First-principles data

compound  system  method  remark  result
amorphous Zr2Al2O7  reaction Al-O + HCl → Al-Cl + H-O of one molecule with one Al-O bond, at one 1.74 Å bond picked for a low transition state, with the attacked Al bonded to 4 O, and the leaving O to 2 Al and 1 Zr at angles of 115° and 129° to the bond  PBE0-D3(BJ) on r²SCAN+rVV10 geometries  a learned potential made the glass; the molecule splits at another bond first; the attacked bond doesn't fully break  calculated gap of the cell at Γ (in the product) 5.80 eV
amorphous LaAlO3  reaction La-O + HBr → La-Br + H-O of one molecule with one La-O bond, at one 2.67 Å bond picked as typical, with the attacked La bonded to 7 O, and the leaving O to 1 Al and 3 La at angles of 100°, 102° and 103° to the bond  PBE0-D3(BJ) on r²SCAN+rVV10 geometries  a learned potential made the glass; the molecule falls apart with no barrier  calculated gap of the cell at Γ (in the product) 5.75 eV
OSG (SiCOH) with one methyl group per three Si atoms (modeled as Si30C10O55H30)  reaction Si-O + HBr → Si-Br + H-O of one molecule with one Si-O bond, single typical site: bond length 1.61 Å, Si under attack with 4 O neighbors, departing O with 2 Si neighbors and a bond angle of 138°  PBE0-D3(BJ) on r²SCAN+rVV10 geometries  the glass is a bond-switching model  calculated gap of the cell at Γ (before the molecule comes) 8.08 eV; calculated gap of the cell at Γ (with the molecule beside it, before it reacts) 7.44 eV; calculated gap of the cell at Γ (at the transition state) 7.31 eV; calculated gap of the cell at Γ (in the product) 7.34 eV
SnO2 (amorphous)  reaction Sn-O + CH3OH → Sn-OCH3 + H-O of one molecule with one Sn-O bond, at one 2.09 Å bond selected for low product energy, attacked Sn coordinated by 6 O, leaving O by 3 Sn, Sn–O–Sn angles of 106° and 124° to the breaking bond  PBE0-D3(BJ) on r²SCAN+rVV10 geometries  a learned potential made the glass; a higher saddle may lie on the way  calculated gap of the cell at Γ (at the transition state) 3.12 eV
HfSiO4 (amorphous)  reaction Hf-O + HBr → Hf-Br + H-O of one molecule with one Hf-O bond, one representative scissile bond (2.11 Å), attacked Hf centre bound to 6 O, leaving-group O bound to 1 Si and 2 Hf at 92° and 135° to the scissile bond  r²SCAN+rVV10  a learned potential made the glass; the attacked bond doesn't fully break  calculated gap of the cell at Γ (at the transition state) 4.01 eV; calculated gap of the cell at Γ (in the product) 4.15 eV